Calculated properties

rev-vdW-DF2 predicts that WMo₂AlN₄ [P3m1] has a density of states within about 0.2 eV of the Fermi level of 0.595 states/eV per atom.

optPBE-vdW predicts that the (110) surface of Ti8Ta [I4/mmm] (18.4 Å film) has a density of states within about 0.2 eV of the Fermi level of 1.867 states/eV per atom.

r²SCAN gives a (112̄0)-oriented surface of Sc₄PtNi₂Au [R3̄m] (11.4 Å film) a density of states within about 0.2 eV of the Fermi level of 0.685 states/eV per atom.

r²SCAN gives a (100)-oriented surface of U₂Pt₂In [P4₂/mnm] (3.7 Å film) a density of states within about 0.2 eV of the Fermi level of 1.131 states/eV per atom, a spin polarisation near the Fermi level of 30.87 % and a largest spin moment on one atom of 2.439 μB.

r2SCAN+D3(BJ) predicts that Hf2TaSe4Te2 [C2/m] has a density of states within about 0.2 eV of the Fermi level of 0.335 states/eV per atom.

r²SCAN predicts that a sheet of ordered NiSe₀.₅S₁.₅ [P3̄m1] (2 layers) has a density of states within about 0.2 eV of the Fermi level of 0.403 states/eV per atom.

PBEsol gives a (110)-oriented surface of Zr₂Ni₂In [Cmmm] (7.5 Å film) a density of states within about 0.2 eV of the Fermi level of 1.028 states/eV per atom.

PBEsol gives a (112̄0)-oriented surface of V₂CS [R3̄m] (6.1 Å film) a density of states within about 0.2 eV of the Fermi level of 0.816 states/eV per atom, a spin polarisation near the Fermi level of 5.58 % and a largest spin moment on one atom of 0.639 μB.

PBEsol predicts that a (110) film of ordered W₀.₅Mo₀.₅Pt₂ (about 8 Å thick, with Fe for the outermost Mo) (remark: doubtful) has a density of states within about 0.2 eV of the Fermi level of 0.967 states/eV per atom.

AM05 predicts that a (101̄0)-oriented surface of TaCrAlC [P6₃mc] (5.1 Å film) has a density of states within about 0.2 eV of the Fermi level of 0.793 states/eV per atom and a largest spin moment on one atom of 2.487 μB.

r2SCAN+rVV10 gives a (100)-oriented surface of Ti₆CN₃ [P2₁/m] (8.0 Å film) a density of states within about 0.2 eV of the Fermi level of 0.495 states/eV per atom.

rev-vdW-DF2 predicts that Ni₂Zn₂Ge [P3̄m1] has a density of states within about 0.2 eV of the Fermi level of 0.437 states/eV per atom.

HSE06 gives the (10-10) surface of IrCo4Pt [P-3m1] (6.8 Å film) a density of states within about 0.2 eV of the Fermi level of 0.333 states/eV per atom, a spin polarisation near the Fermi level of -12.12 % and a largest spin moment on one atom of 2.404 μB.

r²SCAN predicts that the (010) surface of Mg3LaY2Ir3 [Amm2] (18.8 Å film) has a density of states within about 0.2 eV of the Fermi level of 0.448 states/eV per atom.

HSE06 predicts that a (100)-oriented surface of MgNi₂P₂ [I4/mmm] (5.7 Å film) has a density of states within about 0.2 eV of the Fermi level of 0.282 states/eV per atom.

PBEsol predicts that a (010) film of NbW₂Mo (about 9 Å thick (on the ordered crystal's own axes), with Ta for the outermost Mo) has a density of states within about 0.2 eV of the Fermi level of 0.721 states/eV per atom.